Simulation summary

| crystal | space group | theory | remark | result | experiment |
|---|---|---|---|---|---|
| AgP3(114) surface | I-42d | r²SCAN | may be polar | surface energy 0.55 J/m² | - |
| wurtzite ZnS | P63mc | HSE06 | - | theoretical band gap 3.44 eV | band gap = 3.91 eV (2H, 2 K, gap at Gamma) |